Q: What does DFT-r2SCAN give for the F_O–B_Mg pair in periclase (MgO) (charge 0, Cs symmetry, local vibrational mode: the highest of 2) (remark: its lab check passed, but had no case like this)?
A: The harmonic vibrational frequency shift on substituting ¹⁰B for the defect's ¹¹B is 32.9 cm⁻¹.

Q: What does RPBE-D3//r2SCAN+rVV10 give for acetic acid adsorbed on α-cristobalite SiO2(101) with 4.9 NH2 per nm² (coverage 0.61 per nm², intact) (remark: not checked against measurements; the surface is metastable, as it has a lower form)?
A: The ΔE_ads (negative means binding) is -0.72 eV.

Q: What does DFT-HSE06 give for the Ti_Si–Mg_Si pair in β-Si3N4 (charge -1, spin 1/2, about C1 symmetry, nucleus: Si with 4 N at 1.73 to 1.74 Å, 3.33 Å from the atom with the most spin) (remark: the isotropic part lacks core polarization)?
A: The ²⁹Si principal hyperfine coupling constant (smallest in magnitude) is 2.25 MHz, the ²⁹Si hyperfine parameter A2 (principal values ordered by magnitude) is 3.93 MHz and the ²⁹Si principal hyperfine coupling constant of largest magnitude is 4.09 MHz.

Q: What does DFT-r2SCAN give for a Zn atom (bonded to 4 O; 3.61 Å from the defect) at interstitial H (charge -1; as H on metal; nearest metals Zn at 1.6 Å, Zn at 1.6 Å, In at 2.9 Å, In at 2.9 Å and In at 3.2 Å) in amorphous In-Zn oxide (In:Zn = 1:1) (remark: not checked against measurements; a learned potential made the glass; usually not the lowest form at this charge; includes a lasting rearrangement of the glass; without the cell's charged background, about 0.2 eV higher per unit of positive charge; with the core hole its sign may differ)?
A: The initial-state zinc 1s core-electron binding energy minus its mean value in the film without defects is 0.04 eV and the change in the atom's initial-state Zn 1s binding energy on introducing the defect is -0.31 eV.

Q: What does RPBE//rev-vdW-DF2 give for OH adsorbed on Si-terminated TaSi2(10-12) precovered with 11.8 O per nm² (1.53 nm² cell) (remark: the same calculation in rev-vdW-DF2 missed its lab check on clean surfaces; the surface itself rearranges; the layer rearranges into a lower form than its reference; the layer has a lower arrangement that the search missed)?
A: The E_f (vs. H2O(g), H2(g)) is -1.85 eV and the ΔE_ads relative to the clean surface (positive = weaker adsorption) is -1.18 eV.

Task: estimate the DD-r2SCAN result for the Sn_Si–Au_Si pair in diamond cubic Si in Fd-3m (net spin 2 μB at charge +1 and 1 μB at charge 0) (remark: the spin is unsure; such values missed their lab check).
Answer: relaxation energy in charge state +1, from the equilibrium geometry of charge state 0 0.14 eV, Huang-Rhys parameter for charge state +1, from the relaxed geometry of charge state 0 8.9, effective phonon energy at charge +1, +1/0 configuration coordinate 16 meV, relaxation energy in charge state 0, from the equilibrium geometry of charge state +1 0.13 eV, Huang-Rhys parameter for charge state 0, from the relaxed geometry of charge state +1 8.4 and effective phonon energy at charge 0, +1/0 configuration coordinate 15 meV

Q: What does r2SCAN with semicore states give for an O atom (bonded to 2 In and 1 Zn at 1.93 to 2.10 Å) in indium zinc oxide (amorphous, 1 In per 2 Zn) (defect-free, quenched sample 4) (remark: such values missed their lab check; a learned potential made the glass)?
A: The nuclear quadrupole coupling constant C_Q of ¹⁷O is 3.09 MHz.

Q: What does DFT-r2SCAN give for a vacancy on the Si site near the Al2O3-on-4H-SiC(0001) interface (0.8 Å into the 4H-SiC from interface 1, the Si face, (0001), of 4H-SiC against Al2O3, at a site bonded to 3 C + 1 O, Fermi level at the VBM of 4H-SiC, against Si) (remark: one site in one model; the defect moves or rebonds away from this site; not checked against measurements)?
A: The E_form(q = +2) is 4.84 eV and the E_form(q = +1) is 6.38 eV.